According to HSE06, an aluminum–arsenic divacancy in aluminum arsenide (lowest-energy structure taken separately for each charge) (remark: not checked against measurements) has a transition level above valence band (+1/0) of 0.57 eV, a pressure coefficient of the transition level's height above the valence band (+1/0) of -21 meV/GPa and a pressure coefficient of the transition level's depth below the conduction band (+1/0) of 0 meV/GPa. At the r²SCAN with HSE06 band edges level, a H-on-O substitution in beta-gallium oxide (C2/m) (Wyckoff letter i, multiplicity 4, bonded to 3 Ga, mean bond length 1.87 Å) (remark: a charge may not be stable; the host's gap may be too narrow; the carriers probably lie mostly on the host's atoms; this method missed its lab check) shows a transition level above valence band (+1/-1) of 4.14 eV and a transition level below conduction band (+1/-1) of 0.06 eV. According to DD-r²SCAN, a pair made of a Ca-on-Ga substitution and a N monovacancy in gallium nitride (net magnetization 1 μB (q = +1), 0 μB (q = 0)) has a transition level above valence band (+1/0) of 1.21 eV and a transition level below conduction band (+1/0) of 2.48 eV. According to HSE06, Cr at an interstitial site in zinc-blende silicon carbide (remark: a lower state may be missing; less sure for a partly filled d or f shell; a charge may not be stable; this method missed its lab check) has a transition level above valence band (+3/+2) of 0.17 eV and a transition level below conduction band (+3/+2) of 2.05 eV. According to r2SCAN, interstitial Mg in amorphous Al2SiO5 (most stable site in each amorphous cell, cell-averaged) (remark: not checked against measurements; a learned potential made the glass; a charge between them is left out, as it didn't stay on the guest) has a transition level above valence band (+2/0) of 3.31 eV. At the DD-RSH-CAM level, Co at an interstitial site in monoclinic hafnium oxide (P21/c) (remark: a lower state may be missing; less sure for a partly filled d or f shell; a charge may not be stable; this method missed its lab check) shows a transition level above valence band (+1/0) of 5.85 eV, a transition level below conduction band (+1/0) of 0.93 eV, a transition level above valence band (0/-1) of 5.92 eV and a transition level below conduction band (0/-1) of 0.86 eV. According to r²SCAN+rVV10 with HSE06 band edges, interstitial H in monoclinic As2Se3 (P21/c) (remark: a lower state may be missing) has a transition level above valence band (+1/-1) of 1.07 eV and a transition level below conduction band (+1/-1) of 0.93 eV. At the HSE06 level, N_Te defect in a free-standing GaTe monolayer (remark: such values missed their lab check) shows a transition level above valence band (0/-1) of 0.81 eV, a transition level below conduction band (0/-1) of 1.36 eV and a transition level relative to the vacuum level (0/-1) of -4.92 eV. According to HSE06, Ge_In defect in a free-standing InSe monolayer (remark: such values missed their lab check) has a transition level above valence band (+1/0) of 1.68 eV, a transition level below conduction band (+1/0) of 0.59 eV, a transition level relative to the vacuum level (+1/0) of -4.76 eV, a transition level above valence band (0/-1) of 2.12 eV, a transition level below conduction band (0/-1) of 0.15 eV and a transition level relative to the vacuum level (0/-1) of -4.32 eV. According to HSE06, interstitial H inside the layer in free-standing monolayer 1T-ZrS2 (remark: the same atoms are lower as another defect; such values missed their lab check) has a transition level above valence band (+1/-1) of 1.35 eV, a transition level below conduction band (+1/-1) of 0.71 eV and a transition level relative to the vacuum level (+1/-1) of -5.76 eV. According to HSE06, an Al-on-Si substitution in sinoite (disilicon dinitride oxide) (lowest-energy structure taken separately for each charge) (remark: not checked against measurements) has a transition level above valence band (+1/0) of 0.04 eV, a pressure coefficient of the transition level's height above the valence band (+1/0) of 10 meV/GPa and a pressure coefficient of the transition level's depth below the conduction band (+1/0) of 48 meV/GPa. According to HSE06, a Mg-on-Si substitution in beta-silicon nitride (net magnetization 2 μB (q = 0), 1 μB (q = -1)) has a transition level above valence band (0/-1) of 0.53 eV and a transition level below conduction band (0/-1) of 5.23 eV. According to r²SCAN with HSE06 band edges, Cl on C's site in B4C (Cm) (on the 2a site with 4 B neighbours at a mean 1.56 Å) (remark: an unsure finite-size correction; the host's gap may be too narrow) has a transition level above valence band (+3/+2) of 0.66 eV and a transition level below conduction band (+3/+2) of 3.14 eV. At the HSE06 level, a pair made of F at an interstitial site and H at an interstitial site in monoclinic zirconia (P21/c) (lowest-energy structure taken separately for each charge) (remark: the pair may not be bound; not checked against measurements) shows a transition level above valence band (0/-2) of 4.39 eV, a pressure coefficient of the transition level's height above the valence band (0/-2) of 1 meV/GPa and a pressure coefficient of the transition level's depth below the conduction band (0/-2) of -4 meV/GPa. According to HSE06, a Na-on-Mo substitution in rhombohedral molybdenum disulfide (remark: a charge may not be stable) has a transition level above valence band (-2/-3) of 1.25 eV and a transition level below conduction band (-2/-3) of 0.09 eV. According to DD-r²SCAN, a pair made of an Al-on-Zn substitution and a Zn monovacancy in zinc oxide (lowest-energy structure taken separately for each charge) (remark: not checked against measurements) has a transition level above valence band (0/-1) of 1.31 eV, a pressure coefficient of the transition level's height above the valence band (0/-1) of -13 meV/GPa and a pressure coefficient of the transition level's depth below the conduction band (0/-1) of 29 meV/GPa. At the DD-RSH-CAM level, Co on Al's site in wurtzite AlN (P63mc) (remark: less sure for a partly filled d or f shell; this method missed its lab check) shows a transition level above valence band (+1/0) of 0.60 eV, a transition level below conduction band (+1/0) of 5.80 eV, a transition level above valence band (0/-1) of 2.51 eV and a transition level below conduction band (0/-1) of 3.89 eV. At the HSE06 level, an Au-on-Y substitution in cubic yttrium oxide (24d Wyckoff site with 6 oxygen neighbors, average site–O distance 2.28 Å) (remark: spin-orbit coupling matters here, and is left out; less sure for a partly filled d or f shell; a charge may not be stable; the carriers may be the host's own; the host's gap may be too narrow) shows a transition level above valence band (+2/+1) of 1.00 eV and a transition level below conduction band (+2/+1) of 4.66 eV. According to HSE06, a Sn-on-Ba substitution in tetragonal barium titanate (remark: the perfect host is probably unstable at 0 K; the host's gap is unsure) has a transition level above valence band (+2/+1) of 1.41 eV, a transition level below conduction band (+2/+1) of 1.96 eV, a transition level above valence band (+1/0) of 1.72 eV and a transition level below conduction band (+1/0) of 1.65 eV. According to r²SCAN with HSE06 band edges + a hydrogenic model with r²SCAN's band mass, a Ge-on-Zn substitution in indium gallium zinc oxide (R3m) (remark: the host's gap may be too narrow) has a transition level above valence band (+2/+1) of 2.92 eV, a transition level below conduction band (+2/+1) of 0.11 eV, a transition level above valence band (+1/0) of 3.00 eV and a transition level below conduction band (+1/0) of 0.03 eV. At the r²SCAN+rVV10 with HSE06 band edges level, a Bi-on-B substitution in h-boron nitride (remark: spin-orbit coupling matters here, and is left out; the host's gap may be too narrow) shows a transition level above valence band (+1/0) of 0.47 eV, a transition level below conduction band (+1/0) of 5.04 eV, a transition level above valence band (0/-2) of 4.75 eV and a transition level below conduction band (0/-2) of 0.76 eV. At the HSE06 level, a Hf-on-Nb substitution in ferroelectric lithium niobate (R3c) (remark: spin-orbit coupling matters here, and is left out; less sure for a partly filled d or f shell; the host's gap is unsure) shows a transition level above valence band (+3/-1) of 1.22 eV and a transition level below conduction band (+3/-1) of 4.01 eV. At the r2SCAN level, N on O's site in amorphous In-Zn oxide (In:Zn = 1:3) (at an O site originally bonded to In at 2.08 Å, In at 2.11 Å, Zn at 2.15 Å, In at 2.35 Å) (remark: a learned potential made the glass; not checked against measurements, and a related check on crystals missed; one site in one model) shows a transition level above valence band (+1/-1) of 1.33 eV. According to HISS, an In-vacancy complex in silicon (net magnetization 0 μB (q = +1), 1 μB (q = 0)) (remark: it has rearranged away from the named sites; this method missed its lab check) has a transition level above valence band (+1/0) of 0.48 eV and a transition level below conduction band (+1/0) of 0.93 eV. According to HISS, a Si monovacancy in hafnon (hafnium silicate) (spin-polarized, total moment 1 μB at charge state -3 and 0 μB at charge state -4, not the lowest-energy structure but a metastable one at charge state -3) (remark: one charge is never the lowest (negative U); an unsure charge correction; this method missed its lab check) has a transition level above valence band (-3/-4) of 3.07 eV and a transition level below conduction band (-3/-4) of 5.14 eV. At the HSE06 level, a double Se vacancy on adjacent sites of the same plane in free-standing monolayer 1T-PtSe2 (remark: such values missed their lab check) shows a transition level above valence band (+1/0) of 0.51 eV, a transition level below conduction band (+1/0) of 1.47 eV, a transition level relative to the vacuum level (+1/0) of -5.63 eV, a transition level above valence band (0/-1) of 1.47 eV, a transition level below conduction band (0/-1) of 0.50 eV and a transition level relative to the vacuum level (0/-1) of -4.66 eV. At the r²SCAN+rVV10 on r²SCAN geometries level, interstitial Ru in amorphous Si3N4 (most stable site in each amorphous cell, cell-averaged) (remark: not checked against measurements; a learned potential made the glass; the guest binds to a flaw of the glass in some cells; inside a band) shows a transition level above valence band (+3/+2) of -0.31 eV. According to rev-vdW-DF2, an adatom of Sn on free-standing monolayer SnSe (puckered) (remark: such values missed their lab check) has a transition level above valence band (0/-1) of 0.96 eV, a transition level below conduction band (0/-1) of 0.06 eV and a transition level relative to the vacuum level (0/-1) of -3.58 eV. At the r2SCAN level, an extra Mo atom in amorphous Zn2SiO4 (mean over cells' lowest sites) (remark: not checked against measurements; a learned potential made the glass) shows a transition level above valence band (+4/+3) of 0.68 eV. At the r²SCAN with HSE06 band edges level, interstitial Pt in C (Fd-3m) (remark: a lower state may be missing; spin-orbit coupling matters here, and is left out; less sure for a partly filled d or f shell; the host's gap may be too narrow; not converged with the cell's size) shows a transition level above valence band (+1/0) of 2.03 eV, a transition level below conduction band (+1/0) of 3.27 eV, a transition level above valence band (0/-1) of 3.31 eV and a transition level below conduction band (0/-1) of 1.99 eV. According to dielectric-dependent range-separated hybrid r²SCAN, F on S's site in free-standing monolayer 1T-SnS2 (remark: depends on the cell's size; such values missed their lab check) has a transition level above valence band (+1/0) of 2.58 eV, a transition level below conduction band (+1/0) of 1.01 eV and a transition level relative to the vacuum level (+1/0) of -5.45 eV. According to HSE06, substitutional Pt on the Mo site in freestanding 2H-MoSe2 monolayer (remark: such values missed their lab check) has a transition level above valence band (0/-1) of 1.34 eV, a transition level below conduction band (0/-1) of 0.64 eV and a transition level relative to the vacuum level (0/-1) of -4.38 eV.